Ti2VO6 (Pnnm), (010) surface, 9.9 Å film; DFT (PBEsol); average DOS within approximately ±0.2 eV of the Fermi level 0.391 states/eV per atom; spin polarization P close to the Fermi level 93.86 %; maximum spin magnetic moment on a single atom 0.906 μ_B